1. tetragonal Co4Ta5W (P4/mmm, tetragonal): r²SCAN volume 14.6 Å³ per atom
2. trigonal ordered Cd0.5Zn0.5S (P3m1, trigonal): PBEsol volume 21.9 Å³ per atom
3. hexagonal InSe2V (P-6m2, hexagonal): PBEsol volume 20.9 Å³ per atom
4. Ta5WAu2 (P-4m2): PBEsol volume 17.1 Å³ per atom
5. monoclinic As5In6P (Cm, monoclinic): SevenNet-0 (machine-learned potential) volume 29.0 Å³ per atom
6. tetragonal AgK5O2Pd (P4/mmm, tetragonal): SevenNet-0 (machine-learned potential) volume 30.0 Å³ per atom
7. triclinic CuO6Y3 (P-1, triclinic): SevenNet-l3i5 (machine-learned potential) volume 13.3 Å³ per atom
8. AgSbTe (C2/m): MS0 volume 27.9 Å³ per atom
9. monoclinic ordered RuGe0.5Si0.5 (P21, monoclinic): PET-OMAD-S (machine-learned potential) volume 13.5 Å³ per atom
10. tetragonal Al8CoMn3Ni4 (I4/mmm, tetragonal): MACE-MPA-0 (machine-learned potential) volume 12.3 Å³ per atom
11. tetragonal IrNi2PdSi2 (P4mm, tetragonal): SevenNet-l3i5 (machine-learned potential) volume 12.7 Å³ per atom
12. trigonal AsGa6P5 (P31m, trigonal): PET-MAD-S 1.6+D3(BJ) (machine-learned potential) volume 20.3 Å³ per atom
13. BaZn (P63/mmc): r²SCAN volume 40.1 Å³ per atom
14. orthorhombic Mg2S3SeZn2 (Pmm2, orthorhombic): r²SCAN volume 21.8 Å³ per atom
15. monoclinic Ag3KO6Rb2 (P2/m, monoclinic): SevenNet-l3i5 (machine-learned potential) volume 18.2 Å³ per atom
16. orthorhombic As3Ca2Cu8Sb (Amm2, orthorhombic): r²SCAN volume 16.2 Å³ per atom
17. monoclinic Ac3Cs4Te8Y (C2/m, monoclinic): PBEsol volume 42.7 Å³ per atom
18. monoclinic Nb4Ti (C2/m, monoclinic): optB88-vdW volume 17.9 Å³ per atom
19. orthorhombic Al2Au6GaSr3Zn3 (F222, orthorhombic): r²SCAN volume 21.5 Å³ per atom
20. orthorhombic B2MoV (Pmc21, orthorhombic): SCAN+rVV10 volume 9.6 Å³ per atom
21. orthorhombic LaNiPtScZn4 (Amm2, orthorhombic): HSE06 volume 18.2 Å³ per atom
22. monoclinic CuMnSe3Sr (P21/m, monoclinic): r²SCAN volume 22.7 Å³ per atom
23. monoclinic Ag6CsRbS2Te2 (Cm, monoclinic): HSE06 volume 36.2 Å³ per atom
24. Ni3CdO7 (R-3): PBEsol volume 11.2 Å³ per atom